Sc2N in R-3m / HSE06+D3(BJ) / C33: 247.8 GPa / C44: 27.10 GPa / ν_VRH: 0.301 / isotropic aggregate V_P: 7.164 km s⁻¹ / polycrystalline shear wave velocity: 3.819 km s⁻¹ / θ_D^el: 512.3 K
KAuS2 in P4/mbm, no. 127 / PET-OMat-S (machine-learned potential) / Voigt–Reuss–Hill shear modulus: 10.11 GPa / E_Hill: 26.84 GPa / C11: 33.17 GPa / C12: 16.38 GPa / C13: 12.25 GPa / C33: 110.2 GPa
YAlSi in P4/nmm, no. 129 / PBEsol / product of resistivity and electron mean free path along the c direction: 14.28 10⁻¹⁶ Ω m²
InGa2BSb4 in R3m, no. 160 / MACE-MPA-0 (machine-learned potential) (remark: without LO-TO splitting) / top zone-centre optical mode: 466 cm⁻¹
ZnHgSeTe in P3m1, +3% biaxial strain in the (001) plane, other dimensions held / r2SCAN / softest optical mode frequency at q = 0 (negative if unstable): 22.10 cm⁻¹
Zr2Mo3Ir in R-3m, no. 166, +4.5% shear strain between [11-20] and [1-100] / PBEsol (remark: without LO-TO splitting) / top zone-centre optical mode: 309 cm⁻¹
Zr2Ag3Ge in Pmm2, no. 25 / PBEsol / volume: 17.9 A^3/atom
Tl2GeSeTe in P2_1/m, no. 11 / LDA (remark: doubtful: it includes the strain energy of another functional's geometry) / enthalpy of formation: -0.16 eV/atom